Calculations on a (001) film of ScNbGe (about 7 Å thick (on the ordered crystal's own axes), with As for the outermost Sc) with DFT-HSE06 yield a calculated band gap of 0.00 eV. Calculations on the CuClI (100) surface [#2] (d_slab = 12.0 Å) with DFT-PBEsol yield a calculated band gap of 0.00 eV. With DFT-HSE06, we obtain for a thin (001)-oriented layer of Hf₂IrPd (thickness ≈ 9 Å, indices referred to the ordered cell, Ni substituted for the outermost Ir) a calculated band gap of 0.00 eV. Calculations on Cu2GeSTe2 [Imm2] with DFT-PBEsol yield a calculated band gap of 0.00 eV. Calculations on Ag₃Te [#194] with DFT-HSE06 yield a calculated band gap of 0.00 eV. Calculations on the YCuSTe (010) surface [#14] (d_slab = 11.0 Å) with DFT-HSE06 yield a calculated band gap of 1.11 eV. Calculations on a thin (010)-oriented layer of Ca₂Ga₃Al (≈9-Å-thick layer, indices in the ordered crystal's lattice basis) with DFT-HSE06 yield a calculated band gap of 0.00 eV. Calculations on A15 Nb3Sn [Pm-3n] with AM05 yield a calculated band gap of 0.00 eV. Experiment gives it a band gap of 0 eV (A15, a metal, no gap). Calculations on Cs₂RuF₂Br₄ [#139] with DFT-PBEsol yield a calculated band gap of 0.20 eV. With DFT-PBEsol, we obtain for Ag₄Zn₄In₃Ga [#156] a calculated band gap of 0.00 eV. Calculations on the (100) surface of Co2Ni8Zn [C2/m] (12.2 Å film) with HISS yield a calculated band gap of 0.00 eV. With HSE12, we obtain for RhAsP [#4] a calculated band gap of 1.03 eV. Calculations on the Tl₂ZnF₄ (100) surface [#139] (d_slab = 4.1 Å) with r2SCAN+SOC yield a calculated band gap of 4.53 eV. Calculations on the (10-10) surface of Hf3Ti3Ge2Si [P-62m] (6.0 Å film) with optB86b-vdW yield a calculated band gap of 0.00 eV. Calculations on NiSn₃ [#176] with rVV10 yield a calculated band gap of 0.00 eV. Calculations on the K₂MnCl₄Br₂ (101) surface [#139] (d_slab = 17.0 Å) with DFT-r2SCAN yield a calculated band gap of 0.91 eV. Calculations on TaNb₂Se₃ [#155] with MS2 yield a calculated band gap of 0.00 eV. Calculations on the MgCd₄Te₅ (11-20) surface [#160] (d_slab = 9.2 Å) with DFT-HSE06 yield a calculated band gap of 2.38 eV. Calculations on the (0001) surface of Mg2PdAl [P63/mmc] (12.9 Å film) with DFT-HSE06 yield a calculated band gap of 0.00 eV. With r2SCAN+rVV10, we obtain for Cr₂Ga₂SeS₅ [#8] a calculated band gap of 1.16 eV. With DFT-r2SCAN, we obtain for the RuPtAl₄ (11-20) surface [#166] (d_slab = 4.1 Å) a calculated band gap of 0.00 eV. With DFT-HSE06, we obtain for CoRhF6 [R-3] (remark: doubtful) a calculated band gap of 0.35 eV. Calculations on the (110) surface of RbAlO2 [I-42d] (7.9 Å film) with r2SCAN+D3(BJ)-ATM yield a calculated band gap of 3.54 eV. Calculations on the tetragonal Heusler FeRh₂Sn (100) surface (d_slab = 4.1 Å) with DFT-r2SCAN yield a calculated band gap of 0.00 eV. Calculations on a (100) film of Pt2Pd2Sn (about 9 Å thick ({100} on the underlying tetragonal axes), with Co for the outermost Pd) with PBEsol+DMFT yield a calculated band gap of 0.00 eV. Calculations on Al₂InGa₃As₂Sb₄ [#5] with HSE12s yield a calculated band gap of 0.00 eV. With HSE12, we obtain for a (10-10) film of La3IrNi2Zn3 (about 12 Å thick (on the ordered crystal's own axes)) a calculated band gap of 0.00 eV. With DFT-HSE06, we obtain for Rh₅Zn₄Si [#123] a calculated band gap of 0.00 eV. Calculations on NbCo₂Cu [#225] with DFT-HSE06 yield a calculated band gap of 0.00 eV. With DFT-HSE06, we obtain for the Sc₄PdNi₂Zn (10-10) surface [#166] (d_slab = 3.9 Å) a calculated band gap of 0.00 eV. Calculations on the CaY₄Rh₅ (110) surface [#123] (d_slab = 7.2 Å) with DFT-PBEsol yield a calculated band gap of 0.00 eV. With DFT-PBEsol, we obtain for FePt₂ [#194] a calculated band gap of 0.00 eV.